According to G0W0@ωB97X-D3(BJ)//ωB97X-D3(BJ), gaseous RuH(PF3)2 (name: hydridobis(trifluorophosphine)ruthenium) (remark: not checked against measurements) has an electron binding energy of occupied level 13, numbered downward from the highest with degenerate levels taken together of 17.1 eV, an electron binding energy of occupied level 14, numbered downward from the highest with degenerate levels taken together of 18.3 eV, an electron binding energy of occupied level 15, numbered downward from the highest with degenerate levels taken together of 18.6 eV, an electron binding energy of occupied level 16, numbered downward from the highest with degenerate levels taken together of 19.1 eV, an electron binding energy of occupied level 17, numbered downward from the highest with degenerate levels taken together of 22.3 eV and an electron binding energy of occupied level 18, numbered downward from the highest with degenerate levels taken together of 37.9 eV.
At the G0W0@ωB97X-D3(BJ)//ωB97X-D3(BJ) level, gaseous Ta(CF3)Cl4 (name: tetrachloro(trifluoromethyl)tantalum) (remark: not checked against measurements) shows an electron binding energy of occupied level 13, numbered downward from the highest with degenerate levels taken together of 15.7 eV, an electron binding energy of occupied level 14, numbered downward from the highest with degenerate levels taken together of 15.8 eV, an electron binding energy of occupied level 15, numbered downward from the highest with degenerate levels taken together of 16.8 eV, an electron binding energy of occupied level 16, numbered downward from the highest with degenerate levels taken together of 19.2 eV, an electron binding energy of occupied level 17, numbered downward from the highest with degenerate levels taken together of 19.9 eV and an electron binding energy of occupied level 18, numbered downward from the highest with degenerate levels taken together of 23.2 eV.
At the G0W0@ωB97X-D3(BJ)//ωB97X-D3(BJ) level, gaseous ScCl2(NEtMe) (name: dichloro(ethylmethylamido)scandium) (remark: not checked against measurements) shows an electron binding energy of occupied level 13, numbered downward from the highest with degenerate levels taken together of 16.1 eV, an electron binding energy of occupied level 14, numbered downward from the highest with degenerate levels taken together of 16.5 eV, an electron binding energy of occupied level 15, numbered downward from the highest with degenerate levels taken together of 19.6 eV, an electron binding energy of occupied level 16, numbered downward from the highest with degenerate levels taken together of 22.1 eV, an electron binding energy of occupied level 17, numbered downward from the highest with degenerate levels taken together of 23.8 eV and an electron binding energy of occupied level 18, numbered downward from the highest with degenerate levels taken together of 24.2 eV.